Simulation summary

According to GGA-PBEsol, the AlGaSb<sub>2</sub>(110) surface in I-42d (d<sub>slab</sub> = 8.7 Å) has an electron affinity χ of 4.1 eV.
According to GGA-PBEsol, a neutral missing Te atom in a sheet of In<sub>2</sub>TeS (36-atom host supercell) (remark: doubtful) has an electron affinity χ of 4.9 eV.
At the r2SCAN+rVV10 level, the Cd<sub>3</sub>BeS<sub>4</sub>(100) surface in I-42m (d<sub>slab</sub> = 11.2 Å) shows an electron affinity χ of 5.3 eV.
At the PBEsol+D3(BJ) level, the BiPO<sub>4</sub>(100) surface in Cmcm (d<sub>slab</sub> = 7.0 Å) shows an electron affinity χ of 2.2 eV.
At the HISS level, the (11-20) surface of InGaF6 in R-3 (12.9 Å film) shows an electron affinity χ of 5.5 eV.
According to LDA, the (100) facet of RbKSb2S4 in C2, no. 5 (19.0 Å slab) has an electron affinity χ of 3.4 eV.
At the HISS level, the (10-11) surface of hexagonal Gd2O2S in P-3m1 (11.8 Å film) shows an electron affinity χ of 1.3 eV.
According to HISS, the (11-20) surface of B4PAsSb2 in R3m (7.0 Å film) has an electron affinity χ of 4.3 eV.